Simulation summary

With rVV10, we obtain for the neutral tellurium vacancy (site 2 of 3) in ordered MoS0.5Te1.5 [P3m1, #156] (24-atom cell) a calculated energy gap between occupied and unoccupied states of 0.142 eV.
With vdW-DF-C09, we obtain for a neutral Cu interstitial in W2Mo2Se5Te3 [P3m1] (36-atom cell) a calculated energy gap between occupied and unoccupied states of 0.000 eV.
With PW91, we obtain for SC16 GaAs a calculated energy gap between occupied and unoccupied states of 0.000 eV.
Calculations on In5N2P2As [I-4m2, #119] with DFT-PBE yield a calculated energy gap between occupied and unoccupied states of 0.000 eV.
Calculations on ordered Ta0.5Nb0.5P [Imm2, #44] (under -2% of biaxial strain in the (001) plane ({001} on the underlying tetragonal axes)) with DFT-HSE06 yield a calculated energy gap between occupied and unoccupied states of 0.186 eV.
Calculations on PbSnSTe [R3m, #160] with DFT-PBEsol yield a calculated energy gap between occupied and unoccupied states of 0.121 eV.
With DFT-PBEsol, we obtain for germanium on a lattice site in a sheet of As (1 in 32) (remark: doubtful: the cells may differ in a second way, such as a distortion that only some of them made, so their differences needn't come from the stated change) a calculated energy gap between occupied and unoccupied states of 0.000 eV.
Calculations on molybdenum-site tin (site 1 of 2) in ordered W0.25Mo0.75Se2 [P-6m2, #187] (1 in 9) with PBE0 (remark: doubtful: the moment doesn't fit the electron count, so bands are partly filled on this k-mesh) yield a calculated energy gap between occupied and unoccupied states of 0.000 eV, a net magnetic moment of the simulation cell (spin only) of 0.500 μB and a largest on-site spin moment of 0.250 μB.
Calculations on oxygen-site nitrogen in cubic BaZrO3 (16.7% N) with B3LYP (remark: doubtful: the cell's symmetry or starting geometry may have kept it from a lower structure) yield a calculated energy gap between occupied and unoccupied states of 0.000 eV.
Calculations on the neutral nitrogen vacancy (site 8 of 8) in ordered Ge0.5Si2.5N4 [Pm, #6] (28-atom cell) with DFT-HSE06 yield a calculated energy gap between occupied and unoccupied states of 0.000 eV.
With HSE06@PBE, we obtain for the neutral oxygen vacancy (site 1 of 2) in Na2BiNbO6 [R3, #146] (30-atom cell) a calculated energy gap between occupied and unoccupied states of 2.100 eV.
With PBE0, we obtain for titanium-site niobium in TiGeO4 [C2/c, #15] (1 in 4) a calculated energy gap between occupied and unoccupied states of 0.000 eV, a net magnetic moment of the simulation cell (spin only) of 1 μB and a largest on-site spin moment of 0.457 μB.
With DFT (LDA), we obtain for selenium-site antimony in HfSn2S5Se [P3m1, #156] (1 in 4) a calculated energy gap between occupied and unoccupied states of 0.000 eV.
Calculations on BiSbSeTe2 [P1, #1] with DFT (LDA) yield a calculated energy gap between occupied and unoccupied states of 0.099 eV.
With DFT-PBEsol, we obtain for a neutral S vacancy in Ge3SSeTe [P3m1] (24-atom cell) a calculated energy gap between occupied and unoccupied states of 0.000 eV.
Calculations on sulfur-site arsenic in cinnabar (HgS) (1 in 12) with DFT-HSE06 yield a calculated energy gap between occupied and unoccupied states of 1.143 eV, a net magnetic moment of the simulation cell (spin only) of 1 μB and a largest on-site spin moment of 0.353 μB.